Computed values

When Ba3NiRu2Ir3Sb5As (P1) is calculated with HSE (remark: doubtful: it includes the strain energy of another functional's geometry), the energy of mixing from Ba3NiRu2Ir3As6 and Ba3NiRu2Ir3Sb6 in the F222 structure is 4.825 meV/atom.